{"formula": "TaRu", "sg": "P4/mmm", "xc": "DFT-r2SCAN", "density [g/cm³]": 14.89, "energy above competing phases [meV/atom]": 76, "cohesive energy [eV/atom]": 7.48, "states at Fermi level [per eV per atom]": 0.92, "expt.": "density 14.83 g/cm³ (L1_0)"}
{"formula": "Zr5Sn4", "sg": "P6_3/mcm", "xc": "DFT (LDA)", "density [g/cm³]": 8.14, "energy above competing phases [meV/atom]": -45, "states at Fermi level [per eV per atom]": 0.49}
{"formula": "Nb3VO10", "sg": "P2_1/c", "xc": "DFT-r2SCAN", "density [g/cm³]": 4.98, "energy above competing phases [meV/atom]": 36, "cohesive energy [eV/atom]": 6.51}
{"formula": "SrNbO3", "sg": "Cmcm", "xc": "DFT-r2SCAN", "density [g/cm³]": 5.58, "energy above competing phases [meV/atom]": 89, "cohesive energy [eV/atom]": 6.36, "states at Fermi level [per eV per atom]": 0.21}
{"formula": "ScPd11Ag24", "sg": "Cm", "case": "spin-paired calculation", "xc": "DFT-r2SCAN", "density [g/cm³]": 10.61, "cohesive energy [eV/atom]": 3.39, "states at Fermi level [per eV per atom]": 0.297}
{"formula": "PdAu6In", "sg": "I4/mmm", "xc": "DFT-r2SCAN", "density [g/cm³]": 16.63, "energy above competing phases [meV/atom]": -2, "cohesive energy [eV/atom]": 3.54, "states at Fermi level [per eV per atom]": 0.28}
{"formula": "BeZnAsI", "sg": "Cc", "xc": "r2SCAN+rVV10", "density [g/cm³]": 4.86, "energy above competing phases [meV/atom]": 49, "cohesive energy [eV/atom]": 2.85}
{"formula": "Au7Hg", "sg": "I4/mmm", "xc": "revTPSS", "density [g/cm³]": 18.87, "states at Fermi level [per eV per atom]": 0.30}
{"formula": "LiV3O4", "sg": "R-3m", "xc": "DFT-r2SCAN", "density [g/cm³]": 4.95, "energy above competing phases [meV/atom]": 62, "cohesive energy [eV/atom]": 5.74, "states at Fermi level [per eV per atom]": 0.26}
{"formula": "ScTiN2", "sg": "P4/mmm", "xc": "DFT-r2SCAN", "density [g/cm³]": 4.85, "cohesive energy [eV/atom]": 6.60, "states at Fermi level [per eV per atom]": 0.28}
{"formula": "CdZn2As2", "sg": "P4_2/nmc", "xc": "DFT-r2SCAN", "density [g/cm³]": 5.89, "energy above competing phases [meV/atom]": 4, "cohesive energy [eV/atom]": 2.15}
{"formula": "BiAsSe3", "sg": "P2_1/c", "xc": "vdW-DF-cx", "density [g/cm³]": 6.69, "energy above competing phases [meV/atom]": 55}
{"formula": "Mg8Bi7", "sg": "P-3m1", "xc": "r2SCAN+rVV10", "density [g/cm³]": 6.36, "energy above competing phases [meV/atom]": 69, "cohesive energy [eV/atom]": 2.36, "states at Fermi level [per eV per atom]": 0.40}
{"formula": "Sc6Hf4C8Bi", "sg": "P2/m", "xc": "DFT-r2SCAN", "density [g/cm³]": 7.67, "energy above competing phases [meV/atom]": 35, "cohesive energy [eV/atom]": 6.76, "states at Fermi level [per eV per atom]": 0.18}
{"formula": "Y3C4I2", "sg": "Cmc2_1", "xc": "rev-vdW-DF2", "density [g/cm³]": 5.10, "energy above competing phases [meV/atom]": 39, "states at Fermi level [per eV per atom]": 0.22}
{"formula": "MgBe2N2", "sg": "P-3m1", "xc": "r2SCAN+rVV10", "density [g/cm³]": 3.10, "energy above competing phases [meV/atom]": -99, "cohesive energy [eV/atom]": 5.10}